Computed values

Task: estimate the DFT-r2SCAN result for Ga5P2AsSb2 (space group I-4m2) (with the lattice vectors of In5P2AsSb2).
Answer: avg. NN distance rNN 2.667 Å and mean distance d_avg of the 4 nearest atoms from the Ga site 2.689 Å

Task: estimate the DFT-r2SCAN result for CuRbSeTe2 (space group C2/c) (with the lattice vectors of RbAuSeTe2).
Answer: avg. NN distance rNN 2.775 Å and mean distance d_avg of the 2 nearest atoms from the Cu site 2.514 Å

Task: estimate the DFT-r2SCAN result for SnGe3 (space group P-4m2) (+1% (001) biaxial strain, out-of-plane dimension fixed).
Answer: avg. NN distance rNN 2.547 Å, min. Sn–1NN distance 2.635 Å and first-shell Sn bond distance (max.) 2.635 Å

Task: estimate the DFT-r2SCAN result for Mg2Ge2PBi3 (space group C2) ([001]–[010] shear strain: +2.25%).
Answer: avg. NN distance rNN 2.550 Å, min. Ge–1NN distance 2.362 Å and first-shell Ge bond distance (max.) 2.368 Å

Q: What does r2SCAN+D3(BJ) give for ZrTiTe4 (space group P2/m) (+3.6% shear strain between [010] and [100])?
A: The avg. NN distance rNN is 2.801 Å, the min. Ti–1NN distance is 2.780 Å and the first-shell Ti bond distance (max.) is 2.798 Å.

Task: estimate the DFT-r2SCAN result for Ga2Ru3Mn (space group P-3m1) (with the lattice vectors of MnNi3Ga2).
Answer: avg. NN distance rNN 2.491 Å and mean distance d_avg of the 14 nearest atoms from the Ru site 2.665 Å

Q: What does DFT-PBEsol give for YPdP (space group P63/mmc) (on the lattice of LaPdP)?
A: The avg. NN distance rNN is 2.674 Å and the mean distance d_avg of the 12 nearest atoms from the Y site is 3.142 Å.

Q: What does DFT-r2SCAN give for Ta3Rh5 (space group Cmmm) (+1.6% biaxial strain in the (001) plane, other dimensions held)?
A: The avg. NN distance rNN is 2.688 Å, the min. Rh–1NN distance is 2.656 Å and the first-shell Rh bond distance (max.) is 2.939 Å.